DFT results

Task: estimate the ωB97X-D3(BJ) result for gaseous LaMe⁺ (doublet, cation of: methyllanthanum).
Answer: La–C distance 2.367 Å